Computed values

Ge4SO7 (R3) was studied in PET-OMat-S (machine-learned potential), where its Hill-averaged shear modulus GH equals 21.38 GPa, its E_Hill equals 60.05 GPa, its elastic constant C11 equals 114.7 GPa, its elastic constant C12 equals 89.69 GPa, its elastic constant C13 equals 70.46 GPa and its elastic constant C33 equals 310.0 GPa. Sc5RhZn4 (P4/mmm) was studied in SevenNet-l3i5 (machine-learned potential), where its Hill-averaged shear modulus GH equals 26.04 GPa, its E_Hill equals 70.47 GPa, its elastic constant C11 equals 106.9 GPa, its elastic constant C12 equals 66.67 GPa, its elastic constant C13 equals 69.05 GPa and its elastic constant C33 equals 97.27 GPa. Hf3TaN (Pm-3m) was studied in PET-OMat-S (machine-learned potential), where its Hill-averaged shear modulus GH equals 94.10 GPa, its E_Hill equals 237.5 GPa, its elastic constant C11 equals 268.3 GPa, its elastic constant C12 equals 115.4 GPa, its elastic constant C44 equals 108.1 GPa and its νH equals 0.262. NiVO4 (C2/m) was studied in MACE-MPA-0 (machine-learned potential), where its Hill-averaged shear modulus GH equals 41.67 GPa, its E_Hill equals 109.3 GPa, its νH equals 0.311, its aggregate compressional wave velocity VP equals 6.096 km/s, its transverse acoustic velocity vT in polycrystalline form equals 3.191 km/s and its Debye temperature ΘD from the average sound velocity equals 467.5 K. In5Ga2N7 (R3m) was studied in SG4, where its Hill-averaged shear modulus GH equals 56.82 GPa, its E_Hill equals 150.7 GPa, its elastic constant C11 equals 233.1 GPa, its elastic constant C12 equals 101.2 GPa, its elastic constant C13 equals 87.98 GPa and its elastic constant C33 equals 282.0 GPa. CdTiN2 (Pna21) was studied in PET-OMat-S (machine-learned potential), where its Hill-averaged shear modulus GH equals 42.91 GPa, its E_Hill equals 116.3 GPa, its νH equals 0.355, its aggregate compressional wave velocity VP equals 5.901 km/s, its transverse acoustic velocity vT in polycrystalline form equals 2.799 km/s and its Debye temperature ΘD from the average sound velocity equals 386.5 K. In4SSe5 (C2/m) was studied in PET-OMAD-S (machine-learned potential), where its Hill-averaged shear modulus GH equals 21.21 GPa, its E_Hill equals 54.25 GPa, its νH equals 0.279, its aggregate compressional wave velocity VP equals 3.425 km/s, its transverse acoustic velocity vT in polycrystalline form equals 1.896 km/s and its Debye temperature ΘD from the average sound velocity equals 215.2 K. Tl2S (P-3m1) (on the lattice of Tl2Se) was studied in r2SCAN, where its Hill-averaged shear modulus GH equals 6.83 GPa, its E_Hill equals 17.21 GPa, its elastic constant C11 equals 28.80 GPa, its elastic constant C12 equals 10.49 GPa and its elastic constant C13 equals 9.30 GPa. Within PET-OMat-S (machine-learned potential), Hf2Co (I4/mcm) is found to have a Hill-averaged shear modulus GH of 28.11 GPa, an E_Hill of 78.75 GPa, an elastic constant C11 of 187.5 GPa, an elastic constant C12 of 150.6 GPa, an elastic constant C13 of 87.73 GPa and an elastic constant C33 of 180.1 GPa. Within SOGGA, cesium hexafluorouranate(V) (R-3) is found to have a Hill-averaged shear modulus GH of 6.21 GPa, an E_Hill of 15.62 GPa, an elastic constant C11 of 26.14 GPa, an elastic constant C12 of 6.83 GPa, an elastic constant C13 of 2.20 GPa and an elastic constant C33 of 22.97 GPa. Within PET-OMAD-S (machine-learned potential), Ti5Zn3 (Cmmm) is found to have a Hill-averaged shear modulus GH of 34.12 GPa, an E_Hill of 93.13 GPa, a νH of 0.365, an aggregate compressional wave velocity VP of 5.186 km/s, a transverse acoustic velocity vT in polycrystalline form of 2.393 km/s and a Debye temperature ΘD from the average sound velocity of 324.2 K. RhCu3Al3 (R3m) was studied in MACE-MPA-0 (machine-learned potential), where its Hill-averaged shear modulus GH equals 47.91 GPa, its E_Hill equals 126.5 GPa, its elastic constant C11 equals 167.2 GPa, its elastic constant C12 equals 83.39 GPa, its elastic constant C13 equals 82.58 GPa and its elastic constant C33 equals 233.9 GPa. Within MACE-MPA-0 (machine-learned potential), SrInB2O6 (R-3) is found to have a Hill-averaged shear modulus GH of 28.52 GPa, an E_Hill of 77.24 GPa, an elastic constant C11 of 159.6 GPa, an elastic constant C12 of 77.97 GPa, an elastic constant C13 of 63.74 GPa and an elastic constant C33 of 97.57 GPa. Within r2SCAN, ordered Ba0.75Sr0.25Po (Pm-3m) is found to have a Hill-averaged shear modulus GH of 16.85 GPa, an E_Hill of 42.19 GPa, an elastic constant C11 of 68.00 GPa, an elastic constant C12 of 8.58 GPa and an elastic constant C44 of 11.30 GPa. Within PBEsol, RbNaRuF6 (P312) is found to have a Hill-averaged shear modulus GH of 8.98 GPa, an E_Hill of 23.73 GPa, an elastic constant C11 of 37.30 GPa, an elastic constant C12 of 20.69 GPa, an elastic constant C13 of 15.58 GPa and an elastic constant C33 of 26.56 GPa. SrCd2YTe4 (P2/m) was studied in MACE-MPA-0 (machine-learned potential), where its Hill-averaged shear modulus GH equals 12.65 GPa, its E_Hill equals 33.88 GPa, its νH equals 0.340, its aggregate compressional wave velocity VP equals 3.003 km/s, its transverse acoustic velocity vT in polycrystalline form equals 1.481 km/s and its Debye temperature ΘD from the average sound velocity equals 154.6 K. Within Stillinger-Weber (force field), ordered Cd0.25Zn0.75Te (I-42m) is found to have a Hill-averaged shear modulus GH of 20.79 GPa, an E_Hill of 54.94 GPa, an elastic constant C11 of 74.58 GPa, an elastic constant C12 of 41.81 GPa, an elastic constant C13 of 39.29 GPa and an elastic constant C33 of 71.70 GPa. Ni3P2 (P-4m2) was studied in PET-OMat-S (machine-learned potential), where its Hill-averaged shear modulus GH equals 32.65 GPa, its E_Hill equals 92.08 GPa, its elastic constant C11 equals 202.4 GPa, its elastic constant C12 equals 153.4 GPa, its elastic constant C13 equals 140.5 GPa and its elastic constant C33 equals 274.6 GPa. Within PET-OMat-S (machine-learned potential), LiNi2IO6 (R3) is found to have a Hill-averaged shear modulus GH of 56.11 GPa, an E_Hill of 141.9 GPa, an elastic constant C11 of 209.6 GPa, an elastic constant C12 of 79.53 GPa, an elastic constant C13 of 41.51 GPa and an elastic constant C33 of 170.7 GPa. Cs2N3I (P4/mbm) was studied in r2SCAN, where its Hill-averaged shear modulus GH equals 8.28 GPa, its E_Hill equals 20.98 GPa, its elastic constant C11 equals 26.55 GPa, its elastic constant C12 equals 10.84 GPa and its elastic constant C13 equals 9.20 GPa. ordered Hf0.5Zr0.5SiAs (P4mm) was studied in PET-OMAD-S (machine-learned potential), where its Hill-averaged shear modulus GH equals 75.30 GPa, its E_Hill equals 187.9 GPa, its elastic constant C11 equals 216.8 GPa, its elastic constant C12 equals 79.61 GPa, its elastic constant C13 equals 72.22 GPa and its elastic constant C33 equals 234.6 GPa. Within SevenNet-l3i5 (machine-learned potential), AgCu2SbTe4 (I-42m) is found to have a Hill-averaged shear modulus GH of 10.93 GPa, an E_Hill of 30.24 GPa, an elastic constant C11 of 50.36 GPa, an elastic constant C12 of 38.20 GPa, an elastic constant C13 of 38.88 GPa and an elastic constant C33 of 56.77 GPa. Within PET-OMat-S (machine-learned potential), Co3Cu (P63/mmc) is found to have a Hill-averaged shear modulus GH of 85.49 GPa, an E_Hill of 223.2 GPa, an elastic constant C11 of 311.1 GPa, an elastic constant C12 of 145.9 GPa, an elastic constant C13 of 110.2 GPa and an elastic constant C33 of 367.9 GPa. K2CdGe (Cmcm) (cell parameters taken from K2CdSn) was studied in r2SCAN, where its Hill-averaged shear modulus GH equals 6.27 GPa, its E_Hill equals 15.26 GPa, its νH equals 0.218, its aggregate compressional wave velocity VP equals 2.451 km/s and its transverse acoustic velocity vT in polycrystalline form equals 1.472 km/s. Mn2Ru5Co (P3m1) was studied in SevenNet-l3i5 (machine-learned potential), where its Hill-averaged shear modulus GH equals 86.38 GPa, its E_Hill equals 228.4 GPa, its elastic constant C11 equals 352.1 GPa, its elastic constant C12 equals 183.0 GPa, its elastic constant C13 equals 99.69 GPa and its elastic constant C33 equals 460.2 GPa. Within MACE-MPA-0 (machine-learned potential), Sc3PdNi2 (P4/mmm) is found to have a Hill-averaged shear modulus GH of 42.57 GPa, an E_Hill of 112.8 GPa, an elastic constant C11 of 168.0 GPa, an elastic constant C12 of 73.41 GPa, an elastic constant C13 of 78.56 GPa and an elastic constant C33 of 167.4 GPa. Within PET-OMat-S (machine-learned potential), LaMnOTe2 (C2/m) is found to have a Hill-averaged shear modulus GH of 29.83 GPa, an E_Hill of 76.62 GPa, a νH of 0.284, an aggregate compressional wave velocity VP of 3.882 km/s, a transverse acoustic velocity vT in polycrystalline form of 2.132 km/s and a Debye temperature ΘD from the average sound velocity of 246.9 K. Within PET-MAD-S 1.6 (machine-learned potential), Cd5HgS3Te3 (Cm) is found to have a Hill-averaged shear modulus GH of 13.74 GPa, an E_Hill of 37.51 GPa, a νH of 0.365, an aggregate compressional wave velocity VP of 3.364 km/s, a transverse acoustic velocity vT in polycrystalline form of 1.552 km/s and a Debye temperature ΘD from the average sound velocity of 167.3 K. ordered WMo2Al0.5Ga0.5 (P-1) (ordered variant in P-1) was studied in SevenNet-0 (machine-learned potential), where its Hill-averaged shear modulus GH equals 88.07 GPa, its E_Hill equals 236.8 GPa, its Γ-point frequency of the computational cell's topmost phonon branch equals 316.5 cm⁻¹, its energy relative to the ordered Pmmm structure equals -2.229 meV per atom, its νH equals 0.345 and its aggregate compressional wave velocity VP equals 5.718 km/s. LiSnNO (Pmmn) was studied in MACE-MPA-0 (machine-learned potential), where its Hill-averaged shear modulus GH equals 67.47 GPa, its E_Hill equals 168.0 GPa, its νH equals 0.245, its aggregate compressional wave velocity VP equals 5.848 km/s, its transverse acoustic velocity vT in polycrystalline form equals 3.399 km/s and its Debye temperature ΘD from the average sound velocity equals 503.9 K. Within SevenNet-0 (machine-learned potential), Mn4N (Pm-3m) is found to have a Hill-averaged shear modulus GH of 61.15 GPa, an E_Hill of 169.4 GPa, an elastic constant C11 of 350.7 GPa, an elastic constant C12 of 192.6 GPa, an elastic constant C44 of 51.44 GPa and a νH of 0.385. Cr4ZrSe8 (P-3m1) was studied in SevenNet-l3i5 (machine-learned potential), where its Hill-averaged shear modulus GH equals 28.41 GPa, its E_Hill equals 72.04 GPa, its elastic constant C11 equals 96.08 GPa, its elastic constant C12 equals 39.53 GPa, its elastic constant C13 equals 30.69 GPa and its elastic constant C33 equals 76.55 GPa.